At the HSE06 fit to orders, Monte Carlo level, Fe8O9(OH)6 (C2, #5) (transition: Néel) shows a T_N from exchange constants fitted to HSE06 energies of spin configurations of 533 K.